DFT results

WC predicts that MgHfPtZn (space group F-43m) has a lowest zone-center optical phonon frequency (negative if imaginary) of 99.32 cm^-1. r²SCAN gives Ba3Lu4O9 (space group R3, no. 146) (+2.4% (10-10) biaxial strain) a lowest zone-center optical phonon frequency (negative if imaginary) of 29.75 cm^-1, a direction-averaged optical dielectric constant of 3.974 and a n_avg (long-wavelength limit, mean over directions) of 1.993.